Computed values

According to DFT (r2SCAN), orthorhombic HfCu6Zn6 (Immm, No. 71) has a nearest-neighbour spacing d(Cu–Cu) of 2.41 Å, a nearest-neighbour Cu–Zn distance of 2.46 Å and a nearest-neighbour Hf–Zn distance of 2.89 Å. At the r²SCAN+rVV10 level, monoclinic Rb3Pr2BiS6 (C2/m, No. 12) (remark: 4f levels left out) shows an energy above hull (E_hull) of 0.0 meV atom⁻¹, a mass density of 4.46 g/cm3 and an energy of formation including the spin-orbit interaction of -1.698 eV per atom.